Simulation summary

- HfO₂ on SiO₂ on Si(110), Si dangling bond (backed by three Si, a centre of the Pb family) with added F near the interface, 0.9 Å deep in Si, interface 1, top SiO₂/Si(110) interface: r²SCAN (remark: one site in one model; the site was built around H, so may be tight; a lower structure may be missing; not checked against measurements) binding energy (positive if bound) relative to interstitial F 6.5 Å into the Si (Fermi level at the VBM of Si) 1.98 eV, binding energy (positive if bound) relative to interstitial F 6.5 Å into the Si (Fermi level at mid-gap of Si) 2.44 eV, binding energy (positive if bound) relative to interstitial F 6.5 Å into the Si (Fermi level at the CBM of Si) 2.39 eV